{"compound": "monoclinic (P21/c) ZrO2 with Sr on 6.25% of the cation sites and compensating vacancies on 3.12% of the O sites", "system": "clamped to the polar phase's (001) plane at +2% biaxial strain, in its own lowest orientation, one quasi-random Zr30Sr2O62 cell", "method": "PBEsol", "remark": "not checked against measurements", "orientationally averaged static dielectric constant, clamped cell": 21.2, "static permittivity normal to the film at fixed strain, with its long axis in the film's plane and its twofold axis in the film's plane": 23.9, "average high-frequency dielectric constant ε∞": 5.14, "lowest principal static dielectric constant at constant strain": 18.5, "intermediate principal value of the clamped static dielectric tensor": 21.2, "greatest principal value of the static relative permittivity tensor at zero strain change": 24.0}
{"compound": "O-deficient, Ba-doped monoclinic HfO2 (P21/c), 6.25% of cation sites holding Ba and 3.12% of O sites empty for charge neutrality", "system": "stress-free, Hf30Ba2O62 SQS supercell, one configuration", "method": "HSE06", "orientationally averaged static dielectric constant, clamped cell": 18.6, "lowest principal static dielectric constant at constant strain": 15.6, "intermediate principal value of the clamped static dielectric tensor": 18.5, "greatest principal value of the static relative permittivity tensor at zero strain change": 21.6}
{"compound": "Ge-doped tetragonal ZrO2 (P42/nmc) with 12.5% of the cation sites substituted", "system": "stress-free, Zr28Ge4O64 SQS supercell, one configuration", "method": "LDA", "remark": "the same calculation in r2SCAN+rVV10 missed its lab check; the tetragonal cell is distorted, and is tetragonal only on average", "orientationally averaged static dielectric constant, clamped cell": 35.2, "lowest principal static dielectric constant at constant strain": 19.8, "intermediate principal value of the clamped static dielectric tensor": 40.5, "greatest principal value of the static relative permittivity tensor at zero strain change": 45.2}
{"compound": "O-deficient, Gd-doped monoclinic HfO2 (P21/c), 6.25% of cation sites holding Gd and 1.56% of O sites empty for charge neutrality", "system": "epitaxially strained to the (001) plane of the polar phase at 0% biaxial strain, in its own lowest-energy orientation, single Hf30Gd2O63 SQS", "method": "PBEsol", "remark": "not checked against measurements", "orientationally averaged static dielectric constant, clamped cell": 18.0, "static κ normal to the film at fixed strain, long axis out-of-plane, 2-fold axis in-plane": 15.4, "average high-frequency dielectric constant ε∞": 4.91, "lowest principal static dielectric constant at constant strain": 15.1, "intermediate principal value of the clamped static dielectric tensor": 19.1, "greatest principal value of the static relative permittivity tensor at zero strain change": 19.7}
{"compound": "perovskite modification of CaZrO3", "system": "single-domain (111) film, 0% epitaxial strain, P21/c phase, pseudocubic setting a ≤ b ≤ c, T = 0 K, fixed strain", "method": "r2SCAN+rVV10 with PBEsol's Born charges and ε∞", "remark": "not checked against measurements", "directionally averaged static relative permittivity εr": 38.9, "out-of-plane static κ": 38.8, "a-axis static dielectric constant": 53.4, "static dielectric constant along b": 31.7, "static permittivity parallel to the c axis": 31.7}
{"compound": "polar orthorhombic (Pca2_1) HfO2, Y on 12.5% of cation sites, Ti on 6.25% of cation sites, compensating O vacancies on 3.12% of O sites", "system": "stress-free, Hf26Y4Ti2O62 SQS supercell, one configuration", "method": "LDA", "remark": "the polar phase is strongly distorted", "orientationally averaged static dielectric constant, clamped cell": 23.3, "static dielectric constant along the long a axis at fixed strain": 20.0, "static dielectric tensor component ε22 at constant strain": 24.4, "ε33^S (static, polar axis c)": 25.7}
{"compound": "anatase TiO2 with 1 Hf for Ti in 8 formula units", "system": "(001) film at +2% biaxial strain, space group P2, the ideal anatase cell's axes a ≤ b, single domain at 0 K and fixed strain", "method": "r2SCAN+rVV10 with PBEsol's Born charges and ε∞", "remark": "this method missed its lab check; the cell is polar, so this may be a frozen ferroelectric's response", "directionally averaged static relative permittivity εr": 67.5, "out-of-plane static κ": 31.4, "a-axis static dielectric constant": 85.4, "static dielectric constant along b": 85.4, "static permittivity parallel to the c axis": 31.5}
{"compound": "anatase cell of 8 TiO2 units with yttrium replacing 2 of the titanium atoms and 2 Li in the interstices", "system": "space group P-1, lowest-energy configuration sampled, fully relaxed at zero pressure, a ≤ b in the parent anatase frame, single domain, strain held fixed, 0 K", "method": "PBEsol", "remark": "the same calculation in r2SCAN+rVV10 missed its lab check; the anatase cell is partly reconstructed", "directionally averaged static relative permittivity εr": 33.5, "a-axis static dielectric constant": 43.1, "static dielectric constant along b": 30.0, "static permittivity parallel to the c axis": 27.4}
{"compound": "Ca-doped tetragonal (P42/nmc) ZrO2 with Ca on 6.25% of cation sites and compensating vacancies on 3.12% of O sites", "system": "epitaxially strained to the (001) plane of the polar phase at -2% biaxial strain, in its own lowest-energy orientation, single Zr30Ca2O62 SQS", "method": "r2SCAN+rVV10", "remark": "this method missed its lab check", "orientationally averaged static dielectric constant, clamped cell": 36.2, "static εzz at fixed strain (z along both the film normal and the fourfold axis)": 22.0, "lowest principal static dielectric constant at constant strain": 21.9, "intermediate principal value of the clamped static dielectric tensor": 39.6, "greatest principal value of the static relative permittivity tensor at zero strain change": 47.1}
{"compound": "tetragonal (P42/nmc) Hf0.5Zr0.5O2 co-doped with 6.25 at.% In and 6.25 at.% Ta (cation basis)", "system": "stress-free, Hf14Zr14In2Ta2O64 SQS supercell, one configuration", "method": "LDA", "remark": "the same calculation in r2SCAN+rVV10 missed its lab check", "orientationally averaged static dielectric constant, clamped cell": 55.1, "lowest principal static dielectric constant at constant strain": 19.1, "intermediate principal value of the clamped static dielectric tensor": 68.6, "greatest principal value of the static relative permittivity tensor at zero strain change": 77.8}
{"compound": "polar orthorhombic (Pca21) HfO2 with N on 3.12% of the anion sites and compensating vacancies on 1.56% of the O sites", "system": "no external stress, supercell composition Hf32O61N2", "method": "PBEsol", "orientationally averaged static dielectric constant, clamped cell": 22.1, "static dielectric constant along the long a axis at fixed strain": 20.0, "static dielectric tensor component ε22 at constant strain": 23.7, "ε33^S (static, polar axis c)": 22.6}
{"compound": "TiO2 in its rutile form", "system": "(110) film strained to take up 25% of its lattice mismatch with IrO2, single-domain P42/mnm phase, ideal rutile frame with a ≤ b, at 0 K and constant strain", "method": "r2SCAN+rVV10 with PBEsol's Born charges and ε∞", "remark": "this method missed its lab check; functionals disagree on whether it's polar; its symmetry isn't settled; one mode may be slightly unstable; undoped rutile TiO2 comes out much too soft", "directionally averaged static relative permittivity εr": 4270, "out-of-plane static κ": 474, "a-axis static dielectric constant": 467, "static dielectric constant along b": 467, "static permittivity parallel to the c axis": 11880}
{"compound": "monoclinic (P21/c) HfO2 with Y on 12.5% of the cation sites, Ce on 6.25% of the cation sites and compensating vacancies on 3.12% of the O sites", "system": "stress-free, one quasi-random Hf26Y4Ce2O62 cell", "method": "r2SCAN+rVV10", "orientationally averaged static dielectric constant, clamped cell": 18.1, "lowest principal static dielectric constant at constant strain": 16.3, "intermediate principal value of the clamped static dielectric tensor": 18.0, "greatest principal value of the static relative permittivity tensor at zero strain change": 20.0}
{"compound": "BaTiO3 (perovskite) with vacancy concentrations of 1/8 V_Ti and 2/8 V_O per formula unit", "system": "lowest-energy configuration found, relaxed at zero stress, space group Cm, pseudocubic axes a ≤ b ≤ c, single domain, clamped, 0 K", "method": "r2SCAN+rVV10 with PBEsol's Born charges and ε∞", "remark": "this method missed its lab check; the cell is polar, so this may be a frozen ferroelectric's response", "directionally averaged static relative permittivity εr": 59.8, "a-axis static dielectric constant": 71.5, "static dielectric constant along b": 71.5, "static permittivity parallel to the c axis": 36.4}
{"compound": "TiO2 in its rutile form", "system": "coherent (101) epilayer on WO2 substrate, SG P1, ideal rutile crystal axes, single domain, 0 K, const. strain", "method": "PBEsol", "remark": "the same calculation in r2SCAN+rVV10 missed its lab check; undoped rutile TiO2 comes out much too soft", "directionally averaged static relative permittivity εr": 98.3, "out-of-plane static κ": 102, "a-axis static dielectric constant": 69.9, "static dielectric constant along b": 77.3, "static permittivity parallel to the c axis": 148}
{"compound": "polar orthorhombic (Pca21) HfO2 with Al on 3.12% of the cation sites and Nb on 3.12% of the cation sites", "system": "stress-free, one quasi-random Hf30AlNbO64 cell", "method": "r2SCAN", "orientationally averaged static dielectric constant, clamped cell": 22.6, "static dielectric constant along the long a axis at fixed strain": 19.5, "static dielectric tensor component ε22 at constant strain": 24.7, "ε33^S (static, polar axis c)": 23.6}
{"compound": "ferroelectric Pca21-phase ZrO2 with uncompensated V_O (3.12% of O sites)", "system": "(001) thin film biaxially strained by +2%, Zr32O62 simulation cell", "method": "LDA", "remark": "not checked against measurements", "orientationally averaged static dielectric constant, clamped cell": 26.5, "out-of-plane static relative permittivity of the film, strain-clamped": 26.6, "average high-frequency dielectric constant ε∞": 6.13, "static dielectric constant along the long a axis at fixed strain": 23.5, "static dielectric tensor component ε22 at constant strain": 29.4, "ε33^S (static, polar axis c)": 26.6}
{"compound": "Ba-doped tetragonal (P42/nmc) ZrO2 with Ba on 6.25% of cation sites and compensating vacancies on 3.12% of O sites", "system": "epitaxially strained to the (111) plane of the polar phase at +2% biaxial strain, in its own lowest-energy orientation, single Zr30Ba2O62 SQS", "method": "PBEsol", "remark": "the same calculation in r2SCAN+rVV10 missed its lab check; the tetragonal cell is distorted, and is tetragonal only on average", "orientationally averaged static dielectric constant, clamped cell": 37.9, "zero-frequency out-of-plane permittivity, strain-clamped, with the fourfold axis roughly 55° from the film normal": 29.3, "lowest principal static dielectric constant at constant strain": 27.5, "intermediate principal value of the clamped static dielectric tensor": 35.5, "greatest principal value of the static relative permittivity tensor at zero strain change": 50.8}
{"compound": "polar Pca2₁ Hf0.5Zr0.5O2 containing Mg on 3.12% of cation sites together with compensating O-site vacancies on 1.56% of O sites", "system": "(001) layer biaxially strained by +2%, one Zr16Hf15MgO63 quasirandom cell, no configurational averaging", "method": "r2SCAN", "remark": "not checked against measurements", "orientationally averaged static dielectric constant, clamped cell": 26.1, "out-of-plane static relative permittivity of the film, strain-clamped": 27.5, "average high-frequency dielectric constant ε∞": 4.78, "static dielectric constant along the long a axis at fixed strain": 21.2, "static dielectric tensor component ε22 at constant strain": 29.8, "ε33^S (static, polar axis c)": 27.5}
{"compound": "polar Pca2₁ HfO2 containing Mg on 3.12% of cation sites together with compensating O-site vacancies on 1.56% of O sites", "system": "(111) layer biaxially strained by -3%, one Hf31MgO63 quasirandom cell, no configurational averaging", "method": "LDA", "remark": "not checked against measurements", "orientationally averaged static dielectric constant, clamped cell": 20.1, "out-of-plane static relative permittivity of the film, strain-clamped": 21.9, "average high-frequency dielectric constant ε∞": 5.10, "static dielectric constant along the long a axis at fixed strain": 17.6, "static dielectric tensor component ε22 at constant strain": 21.1, "ε33^S (static, polar axis c)": 21.7}
{"compound": "Ba/Mo co-substituted Pca2₁ HfO2 (Ba on 6.25% of cation sites, Mo on 6.25% of cation sites)", "system": "stress-free, Hf28Ba2Mo2O64 SQS supercell, one configuration", "method": "PBEsol", "orientationally averaged static dielectric constant, clamped cell": 29.2, "static dielectric constant along the long a axis at fixed strain": 23.7, "static dielectric tensor component ε22 at constant strain": 33.3, "ε33^S (static, polar axis c)": 30.5}
{"compound": "tetragonal (P42/nmc) HfO2 co-doped with 12.5 at.% Sc and 12.5 at.% Nb (cation basis)", "system": "stress-free, Hf24Sc4Nb4O64 SQS supercell, one configuration", "method": "PBEsol", "remark": "the same calculation in r2SCAN+rVV10 missed its lab check; the tetragonal cell is distorted, and is tetragonal only on average", "orientationally averaged static dielectric constant, clamped cell": 44.8, "lowest principal static dielectric constant at constant strain": 19.9, "intermediate principal value of the clamped static dielectric tensor": 45.1, "greatest principal value of the static relative permittivity tensor at zero strain change": 69.4}
{"compound": "Al-V co-doped m-ZrO2 (P21/c), 6.25 cat% Al and 6.25 cat% V", "system": "stress-free, Zr28Al2V2O64 SQS supercell, one configuration", "method": "PBEsol", "orientationally averaged static dielectric constant, clamped cell": 22.9, "lowest principal static dielectric constant at constant strain": 17.5, "intermediate principal value of the clamped static dielectric tensor": 25.1, "greatest principal value of the static relative permittivity tensor at zero strain change": 26.1}
{"compound": "perovskite modification of SrTiO3", "system": "(110) film at -3% biaxial strain, space group Imma, pseudocubic axes a ≤ b, single domain at 0 K and fixed strain", "method": "LDA", "remark": "the same calculation in r2SCAN+rVV10 missed its lab check; functionals disagree on whether it's polar; omits the quantum motion that keeps real SrTiO3 non-polar", "directionally averaged static relative permittivity εr": 365, "out-of-plane static κ": 580, "a-axis static dielectric constant": 510, "static dielectric constant along b": 520, "static permittivity parallel to the c axis": 69.5}
{"compound": "monoclinic (P21/c) ZrO2 with Gd on 12.5% of the cation sites and compensating vacancies on 3.12% of the O sites", "system": "stress-free, one quasi-random Zr28Gd4O62 cell", "method": "r2SCAN+rVV10", "orientationally averaged static dielectric constant, clamped cell": 19.6, "lowest principal static dielectric constant at constant strain": 16.7, "intermediate principal value of the clamped static dielectric tensor": 20.2, "greatest principal value of the static relative permittivity tensor at zero strain change": 21.8}
{"compound": "Y-doped rutile TiO2 with 2 Y replacing Ti and 1 O vacancy per 8 formula units", "system": "lowest-energy configuration found, (110) film epitaxially strained to MoO2, space group C2, ideal rutile axes with a ≤ b, single domain at 0 K and constant strain", "method": "PBEsol", "remark": "the same calculation in r2SCAN+rVV10 missed its lab check; the rutile cell is partly reconstructed; functionals give different space groups; for one orientation of the dopants; undoped rutile TiO2 comes out much too soft", "directionally averaged static relative permittivity εr": 37.3, "out-of-plane static κ": 10.3, "a-axis static dielectric constant": 42.9, "static dielectric constant along b": 42.9, "static permittivity parallel to the c axis": 26.0}
{"compound": "rutile TiO2 codoped with 2 In_Ti and 1 W_Ti per 8 f.u.", "system": "lowest-energy config. found, zero-stress cell, s.g. Imm2, ideal-rutile axes a ≤ b, monodomain, const. strain, 0 K", "method": "r2SCAN+rVV10 with PBEsol's Born charges and ε∞", "remark": "this method missed its lab check; the cell is polar, so this may be a frozen ferroelectric's response; undoped rutile TiO2 comes out much too soft", "directionally averaged static relative permittivity εr": 89.4, "a-axis static dielectric constant": 106, "static dielectric constant along b": 106, "static permittivity parallel to the c axis": 56.5}
{"compound": "m-phase HfO2 (P21/c) with a tellurium content of 12.5% of all cations", "system": "stress-free, Hf28Te4O64 SQS supercell, one configuration", "method": "LDA", "orientationally averaged static dielectric constant, clamped cell": 21.1, "lowest principal static dielectric constant at constant strain": 18.2, "intermediate principal value of the clamped static dielectric tensor": 21.6, "greatest principal value of the static relative permittivity tensor at zero strain change": 23.6}
{"compound": "rutile TiO2 with 2 Al for Ti and 1 O vacancy in 8 formula units", "system": "lowest arrangement found, (101) film at -1% biaxial strain, space group P1, the ideal rutile cell's axes, single domain at 0 K and fixed strain", "method": "r2SCAN+rVV10 with PBEsol's Born charges and ε∞", "remark": "this method missed its lab check; undoped rutile TiO2 comes out much too soft", "directionally averaged static relative permittivity εr": 41.5, "out-of-plane static κ": 57.8, "a-axis static dielectric constant": 30.9, "static dielectric constant along b": 30.5, "static permittivity parallel to the c axis": 63.0}
{"compound": "tetragonal ZrO2 in P42/nmc with non-compensating O vacancies at 6.25% of the O sites", "system": "no external stress, supercell composition Zr32O60", "method": "r2SCAN", "remark": "the same calculation in r2SCAN+rVV10 missed its lab check", "orientationally averaged static dielectric constant, clamped cell": 48.5, "lowest principal static dielectric constant at constant strain": 19.1, "intermediate principal value of the clamped static dielectric tensor": 62.8, "greatest principal value of the static relative permittivity tensor at zero strain change": 63.6}
{"compound": "polar Pca2₁ ZrO2 containing Ga on 6.25% of cation sites together with compensating O-site vacancies on 1.56% of O sites", "system": "(001) layer biaxially strained by 0%, one Zr30Ga2O63 quasirandom cell, no configurational averaging", "method": "r2SCAN", "remark": "not checked against measurements", "orientationally averaged static dielectric constant, clamped cell": 28.9, "out-of-plane static relative permittivity of the film, strain-clamped": 36.1, "average high-frequency dielectric constant ε∞": 4.96, "static dielectric constant along the long a axis at fixed strain": 21.5, "static dielectric tensor component ε22 at constant strain": 29.0, "ε33^S (static, polar axis c)": 36.1}
{"compound": "polar orthorhombic (Pca21) Hf0.5Zr0.5O2 with Lu on 6.25% of the cation sites and compensating vacancies on 1.56% of the O sites", "system": "(111) film at -2% biaxial strain, one quasi-random Hf15Zr15Lu2O63 cell", "method": "r2SCAN+rVV10", "remark": "not checked against measurements", "orientationally averaged static dielectric constant, clamped cell": 21.7, "out-of-plane static relative permittivity of the film, strain-clamped": 22.3, "average high-frequency dielectric constant ε∞": 4.84, "static dielectric constant along the long a axis at fixed strain": 18.8, "static dielectric tensor component ε22 at constant strain": 22.5, "ε33^S (static, polar axis c)": 23.7}